First-principles data

According to ωB97X-D3(BJ), the gas-phase ligand exchange Ru(CH2CHCH2)2(cod) + SiH2Cl2 → Ru(CH2CHCH2)(cod)Cl + SiH2ClCH2CHCH2 (cod: 1,5-cyclooctadiene) has an activation entropy at 298 K and 1 bar relative to the separated reactants on the singlet surface of -175.2 J/(mol K) and a ZPVE term in the enthalpy barrier for the singlet channel with respect to infinitely separated reactants of 0.5 kJ/mol.
According to r²SCAN+rVV10, a gain peak (mostly the O-H stretch of OH bonded to Si) in the infrared difference spectrum (after less before, reacting groups only, field normal to the surface, 20 cm-1 line width) of the step O-SiMe3* + MoO2Cl2 → O-MoO2Cl* + SiMe3Cl (earlier: SiMe3(NMe2) binds at O-H and loses NMe2 as HNMe2) on α-cristobalite SiO₂(101) with a single-silanol density of 4.9 nm⁻² (lateral cell size 1.6 nm²) (remark: not checked against measurements; the product may have lower forms) has an IR intensity increase ΔI per cell, as one line of the same peak height of 42 km/mol.
According to DFT-HSE06, Zr on Si's site near the interface of Hf0.5Zr0.5O2/SiO2 on Si(001) (within amorphous SiO₂, 0.4 Å from interface 3 (second SiO₂/Hf₀.₅Zr₀.₅O₂ boundary), 4 O neighbours at the site) (remark: one site in one model; shallow levels aren't counted) has a stable charge q for E_V ≤ E_F ≤ E_C of Si of 0.00 e.
At the TASK level, carbon interstitial near the interface of nitrided SiO₂ on polar 4H-SiC surfaces (0.6 Å into the amorphous SiO2 from interface 2, the C face, (000-1), of 4H-SiC against nitrided SiO2, bonded to 1 N + 1 O + 1 Si at charge +2, bonded to 1 N + 1 O + 2 Si at charge -2) (remark: one site in one model; one charge is only metastable; includes a wider rearrangement of the stack; the same calculation in HSE06 missed its lab check) shows an E(+2/0) − E_V in terms of the 4H-SiC valence band edge of -0.58 eV and an E(-1/-2) − E_V in terms of the 4H-SiC valence band edge of 3.33 eV.
According to harmonic transition-state theory on RPBE//rev-vdW-DF2, the reaction Al(CH3)3* → Al(CH3)2* + CH3* on Al/Ni-terminated NiAl(110) precovered with 2.1 PF3 per nm² (0.94 nm² cell) (remark: may be too fast, as any rise to the separated fragments isn't counted) has a log10 of the unblocked reaction probability per gas-surface encounter at 300 °C (no blocking by the layer) of -12.0.
According to r²SCAN on HSE06 geometries, F on O's site next to a vacancy of O in HfSiO4 [I41/amd] (charge 0, spin 1/2, about Cs symmetry, nucleus: Si with 2 O at 1.69 Å, with the most spin) (remark: this charge is never the stable one) has a net spin within the atom's Voronoi cell of 0.404 electrons.
According to PBE0-D3(BJ)/SMD//B3LYP-D4, the Si-O acid hydrolysis step in wet etching of Ti silicate with aqueous H₃O⁺ (cluster model SiF₃-OTi(OH)₃) (3 extra explicit H2O, [etchant] = 1 M, associative pathway) (remark: this method missed its lab check; includes the metal's uptake of water; the metal may hold too few waters; forms with a further bridge, which can be much lower, were left out) has a relative free energy of the product complex (PC) at 25 °C, with the sum of the isolated reactants set to zero of 24.7 kJ/mol.
At the B2GP-PLYP-D3(BJ)//ωB97X-D3(BJ) level, YCl₃(tetrahydrofuran) → YCl₃ + tetrahydrofuran, isolated molecules (thf: tetrahydrofuran) (remark: not checked against measurements) shows a 0 K bond dissociation energy of 1.70 eV.